Calculated properties

1. CoNiAl$_{2}$ (space group Pmn2$_{1}$): PBEsol theoretical band gap E$_{g}$ 0.00 eV
2. cuprous oxide (space group Pn-3m): LDA theoretical band gap E$_{g}$ 0.48 eV; vs experiment: band gap = 2.16 eV
3. GaAl2As3 (space group P-3m1): RPBE+D3+SOC theoretical band gap E$_{g}$ 0.00 eV
4. CdZn3S3Se (space group P3m1), +4.5% biaxial strain in the (0001) plane, other dimensions held: GLLB-SC theoretical band gap E$_{g}$ 2.34 eV
5. elpasolite cesium sodium yttrium chloride: GW (G₀W₀@PBE) theoretical band gap E$_{g}$ 8.00 eV
6. ordered Ge$_{1.5}$Si$_{1.5}$N$_{4}$ (space group Pm): optB88-vdW theoretical band gap E$_{g}$ 2.98 eV
7. ordered Sn$_{0.5}$Ge$_{0.5}$Se$_{0.5}$Te$_{0.5}$ (space group Pmn2$_{1}$), under biaxial strain of -1.5% in the (010) plane: vdW-DF-C09 (remark: doubtful: the gap is so narrow that the bands may be crossed or inverted) theoretical band gap E$_{g}$ 0.04 eV
8. ordered Na$_{1.5}$Li$_{0.5}$ZnS$_{2}$ (space group Imm2), 20 GPa: HSE06@PBE theoretical band gap E$_{g}$ 3.11 eV
9. lanthanum yttrium oxide (space group P3m1): RPBE theoretical band gap E$_{g}$ 4.13 eV
10. B-Ta2O5 (space group C2/c), +6.75% shear strain between [001] and [010]: PBEsol theoretical band gap E$_{g}$ 3.06 eV; vs experiment: unstrained Ta2O5 (phase not stated): band gap = 4.2 eV (300 K)
11. ordered CdSn$_{0.25}$Ge$_{0.25}$Si$_{0.5}$N$_{2}$ (space group P1): PBEsol theoretical band gap E$_{g}$ 1.06 eV
12. In2GaAlAs4 (space group Pm), +3% biaxial strain in the (100) plane, other dimensions held: LAK theoretical band gap E$_{g}$ 0.43 eV
13. ZrPtS$_{2}$Se$_{2}$ (space group C2/m), under biaxial strain of +1% in the (100) plane: LDA theoretical band gap E$_{g}$ 0.00 eV
14. NaNbN2 (space group R-3m): MS2 theoretical band gap E$_{g}$ 1.25 eV
15. β-tridymite silica (space group P6$_{3}$/mmc): r²SCAN theoretical band gap E$_{g}$ 5.92 eV; vs experiment: SiO2 (phase not stated): band gap = 9.0 eV (300 K)
16. ZrNbN$_{2}$ (space group P-6m2), under biaxial strain of -3% in the (0001) plane: PBE theoretical band gap E$_{g}$ 0.00 eV
17. ordered Si$_{0.5}$Ge$_{0.5}$ (space group Cm), under biaxial strain of +2.4% in the (001) plane: GFN1-xTB (tight binding) theoretical band gap E$_{g}$ 0.18 eV; vs experiment: Si0.5Ge0.5 (alloy, amorphous): optical gap = 1.45 eV (film, hydrogenated a-Si,Ge:H, about 50 at.% Ge, glow discharge, Tauc plot)
18. ordered In$_{0.25}$Sc$_{0.5}$Al$_{0.25}$N (space group P-4m2): GW (G₀W₀@PBE) theoretical band gap E$_{g}$ 2.52 eV
19. ScAlN2 (space group P3m1), at 3 GPa: HSE06 theoretical band gap E$_{g}$ 4.47 eV
20. Cr$_{2}$Br$_{5}$ (space group C2/c): HSE03 theoretical band gap E$_{g}$ 1.02 eV
21. ordered LaAl$_{0.5}$In$_{0.5}$Ge$_{0.5}$Si$_{0.5}$ (space group Imm2), uniaxial strain ∥ [100]: +1.5%: PBEsol theoretical band gap E$_{g}$ 0.00 eV
22. SrPbTi$_{2}$O$_{6}$ (space group P4/mmm): PBE+U theoretical band gap E$_{g}$ 2.25 eV; vs experiment: Pb0.5Sr0.5TiO3 (alloy): optical gap = 3.55 eV (film)
23. HfZrGe2O8 (space group P422), -1.2% biaxial strain in the (001) plane: HSE06@PBE theoretical band gap E$_{g}$ 5.81 eV
24. KScTi2O6 (space group Amm2): RPBE theoretical band gap E$_{g}$ 2.58 eV
25. ordered Al$_{0.75}$In$_{0.25}$N (space group Pm-3m): HSEsol theoretical band gap E$_{g}$ 3.20 eV
26. SnTiSSe$_{3}$, sheet: HSE06 theoretical band gap E$_{g}$ 0.00 eV
27. ordered Ge$_{0.25}$Si$_{0.75}$O$_{2}$ (space group C2), under biaxial strain of -0.75% in the (001) plane: PBE theoretical band gap E$_{g}$ 4.68 eV
28. Si2N2O (space group Cmc21): PBEsol theoretical band gap E$_{g}$ 4.94 eV
29. ordered W$_{0.75}$Mo$_{0.25}$O$_{3}$ (space group I4mm), -2.4% [110] uniaxial strain, lateral dimensions fixed: r²SCAN theoretical band gap E$_{g}$ 0.69 eV
30. NaTlO (space group P63mc), +1% biaxial strain in the (0001) plane, other dimensions held: PBEsol theoretical band gap E$_{g}$ 0.87 eV
31. Cs2TlBiF6 (space group Fm-3m): PBE0 theoretical band gap E$_{g}$ 4.11 eV
32. HgSbTe2 (space group P-6m2): PBE theoretical band gap E$_{g}$ 0.00 eV